{"formula": "NiV₄Nb", "sg": "F-43m", "xc": "PET-OMat-S (machine-learned potential)", "lowest zone-center optical phonon frequency (negative if imaginary) [cm^-1]": 116.0}
{"formula": "Mn3Cu2Mg3", "sg": "Immm", "xc": "PET-OMat-S (machine-learned potential)", "E_f [eV atom⁻¹]": 0.17}
{"formula": "C₃H₇NO₂Te", "sg": "P2₁2₁2₁", "xc": "LDA", "electron effective mass m* [m₀]": 2.32}
{"formula": "Ga₄Au₃PdBa₂", "sg": "P-4m2", "xc": "WC", "calculated energy band gap [eV]": 0.00}
{"formula": "Zr2Cr2CN3", "sg": "Imm2", "case": "spins ferromagnetic", "xc": "GGA-PBEsol", "average volume per atom [Å3/atom]": 10.3}
{"formula": "Co₃ZrGe₂Si₂", "sg": "Pm", "xc": "HSE03+SOC", "density of states N(E) averaged over approximately EF ± 0.2 eV [states/eV per atom]": 0.449}
{"formula": "Mg₄Cd₂S₃Se₃", "sg": "P3m1", "xc": "PET-MAD-S 1.6+D3(BJ) (machine-learned potential)", "compression modulus [GPa]": 55}
{"formula": "NbC", "sg": "P-6m2", "xc": "r²SCAN", "compression modulus [GPa]": 279, "experiment": "NbC (Fm-3m): bulk modulus 296 GPa"}